{"compound": "Ni(cyclo[CCHCHCHCH]) adsorbed on Al/Ni-terminated NiAl(110)", "method": "rev-vdW-DF2", "minimum Ni(ads)-Ni(surf) bond distance [Å]": 2.33, "minimum bond length from adsorbed-species nickel to surface aluminum [Å]": 2.42, "minimum bond length from adsorbed-species carbon to surface aluminum [Å]": 2.05, "longest nickel-carbon bond length in the adsorbate [Å]": 2.17, "longest carbon-carbon bond length in the adsorbate [Å]": 1.46}
{"compound": "extra Ga atom at an interstitial site inside free-standing monolayer GaTe", "method": "rev-vdW-DF2", "remark": "the same atoms are lower as another defect; not checked against measurements", "binding energy of the free neutral atom to the sheet (positive if bound) [eV]": 0.97}
{"compound": "InGaZnO4 in a low-density amorphous state at 4.75 g/cm³", "system": "O atom (of a hydroxyl; neighbours Ga at 1.92 Å (which has 4 O), Ga at 1.96 Å (4 O); H at 0.967 Å; 0.97 Å from the defect) at an O vacancy holding two H (charge +2; as one H on metal and a hydroxyl; the missing O was bonded to 2 In and 1 Ga; nearest metals Ga at 1.7 Å, In at 2.0 Å, In at 2.4 Å, Ga at 3.3 Å and Zn at 3.8 Å)", "method": "r2SCAN", "remark": "not checked against measurements; a learned potential made the glass; without the cell's charged background, about 0.2 eV higher per unit of positive charge; with the core hole its sign may differ", "initial-state O 1s core-level binding energy shift relative to the O average in the defect-free film [eV]": 1.52, "O 1s binding energy shift in the initial-state approximation, relative to the same atom without the defect [eV]": 1.90}
{"compound": "hydrogen-terminated germanium (110) with one Ge-H bond per top-layer atom", "system": "etch step (*Ge)(*GeH)2GeH + H(g) → (*GeH)2GeH2 + *Ge• (H• breaking the Ge-Ge back bond), 1.36 nm² surface cell", "method": "RPBE//r²SCAN+rVV10", "remark": "not checked against measurements", "energy of reaction (infinitely separated reactants to product) [eV]": -1.07}
{"compound": "clean AlN(10-10)", "system": "reaction Ga (adatom) + Al (top layer) → Ga (top layer) + Al (adatom) (incorporation of an adatom), 1.23 nm² cell", "method": "RPBE//r²SCAN+rVV10", "remark": "not checked against measurements", "incorporation energy (negative if favorable) [eV]": 1.57}
{"compound": "glassy HfO2", "system": "reaction Hf-O + H2 → Hf-H + H-O of one molecule with one Hf-O bond, one representative scissile bond (2 Å), attacked Hf centre bound to 5 O, leaving-group O bound to 4 Hf at 102°, 108° and 123° to the scissile bond", "method": "rev-vdW-DF2 on r²SCAN+rVV10 geometries", "remark": "the same calculation in r2SCAN+rVV10 missed its lab check on reaction energies; a learned potential made the glass; other bonds change too; the search is unsure in glasses with a metal; the attacked bond doesn't fully break", "ΔrE relative to the infinitely separated molecule and glass, negative if exoergic [eV]": 1.65}
{"compound": "H3PO4-assisted hydrolysis of the Si–O bond in the silicon oxynitride cluster model Si(NH2)3-OSiH3 in aqueous solution", "system": "3 additional explicit water molecules, 1 M etchant, associative mechanism", "method": "ωB97M-V/SMD//B3LYP-D4", "remark": "this method missed its lab check", "ΔG of adduct intermediate IM4 with respect to the separate reactants at 25 °C [kJ/mol]": -40.9, "Gibbs energy of the fifth transition state relative to the separated reactants (Si-O forms and H transfer, 25 °C) [kJ/mol]": -19.3, "G(fifth intermediate, adduct) − G(separated reactants) at 25 °C [kJ/mol]": -86.3, "Gibbs energy of the sixth transition state relative to the separated reactants (Si-O breaks and H transfer, 25 °C) [kJ/mol]": -13.1, "G_rel of the product complex (25 °C, reference: infinitely separated reactants) [kJ/mol]": -41.9}
{"compound": "TiC", "space_group": "Fm-3m", "system": "randomly placed Si atoms on Ti sites, 12.0 per 100 lattice sites, or 24% of the Ti sites, atoms at rest, averaged over directions", "method": "PBEsol + Kubo-Greenwood", "remark": "not checked against measurements; the extrapolation to zero broadening is over 20% unsure; may be somewhat high, as the method gives the perfect crystal a resistivity too", "ρ_res [micro-ohm cm]": 43.3, "ratio of residual resistivity ρ0 to defect content [μΩ cm per % of sites]": 3.6}
{"compound": "third transition structure along the Si–N scission pathway for the aqueous reaction of HF2⁻ with silicon nitride modeled as a SiF3-NHSiH3 cluster", "system": "3 further explicit waters, etchant at 1 mol/L, associative path; at this point: Si-O forms", "method": "B3LYP-D4/C-PCM", "Si(central)–N(leaving) bond length [Å]": 1.896, "imaginary frequency magnitude [cm⁻¹]": 72, "forming Si–O bond distance [Å]": 3.185, "attack angle relative to the bond to the leaving group [degrees]": 84}
{"compound": "aqueous-phase reaction of H3PO4 with SiH2(OSiH3)–OSiH3 (hydrogen silsesquioxane cluster model) that breaks the Si–O bond", "system": "microsolvated by 3 extra waters, 1 mol/L etchant, associative route, not the most favorable path found", "method": "r²SCAN-D4/SMD//B3LYP-D4", "remark": "this method missed its lab check", "Gibbs energy of activation at 25 °C taken as the largest increase from the reactants or any preceding minimum [kJ/mol]": 68.0}
{"compound": "the reactant complex of the gas-phase reaction HN(CH3)2 + cyclo[NHSiH2NHSiH2] → CH3N(CH3)SiH2NHSiH2NH2", "system": "singlet; second reactant: a molecular model of a silazane ring of two Si; surface modeled: silicon nitride", "method": "ωB97M-V//ωB97X-D3(BJ)", "remark": "not checked against measurements; a structure keeps a stray imaginary mode", "enthalpy relative to the separated reactants at 298 K [kJ/mol]": -32.8}
{"compound": "polar orthorhombic (Pca21) ZrO2 with Al on 6.25% of the cation sites and W on 3.12% of the cation sites", "system": "stress-free, one quasi-random Zr29Al2WO64 cell", "method": "r²SCAN+rVV10", "effective CN of O": 3.1, "average length of bonds to O [Å]": 2.106}